Computed values

Crystal & Case & Functional & Remark & Minimum adsorbate–surface Al–Ti distance [Å] & Shortest Al_ads–Al_surf distance [Å] & Minimum adsorbate–surface Cl–Al distance [Å] & Maximum Al-Cl bond length within the adsorbate [Å] \\
\hline
AlCl3/Al3Ti(110) (Al termination, CH3CH(CH3)O precoverage 3.6 nm⁻²) & surface cell area 1.4 nm² & rev-vdW-DF2 & the layer rearranges into a higher form than its reference, and a lower one may exist; an adsorbed state may be short-lived & 2.69 & 2.85 & 2.43 & 2.38 \\